Compound, Space group, Case, Method, Remark, Result
K₃Ge(OH)S₃·H₂O, P-1, "Vac_O center, 2i site at (0.46, 0.51, 0.21)", r2SCAN with HSE06 band edges, further charges may be stable, transition level above valence band (+2/0) 1.18 eV; transition level below conduction band (+2/0) 3.10 eV
Sr₅Ti₂N₆, C2/c, "Vac_N center, on the 8f position with (x, y, z) = (0.06, 0.48, 0.38)", r2SCAN with HSE06 band edges, -, transition level above valence band (+2/+1) 1.18 eV; transition level below conduction band (+2/+1) 1.41 eV; transition level above valence band (+1/0) 2.41 eV; transition level below conduction band (+1/0) 0.18 eV
BeSiAsP, I2₁2₁2₁, Cr_Be center, HSE06, -, transition level above valence band (+1/0) 0.54 eV; transition level below conduction band (+1/0) 0.99 eV; transition level above valence band (0/-1) 1.35 eV; transition level below conduction band (0/-1) 0.18 eV
Y₂Mo₄O₁₅, P2₁/c, Oᵢ center, r2SCAN with HSE06 band edges, -, transition level above valence band (+2/0) 1.43 eV; transition level below conduction band (+2/0) 3.37 eV; transition level above valence band (-1/-2) 3.34 eV; transition level below conduction band (-1/-2) 1.46 eV